First-principles data

Q: What does PBEsol on rescaled r2SCAN geometries give for the F-H pair (F on Cu's site and interstitial H) in Cu [Fm-3m] (108-site supercell) (remark: not checked against measurements)?
A: The binding energy (of the most stable configuration found, positive if they attract) is 0.241 eV.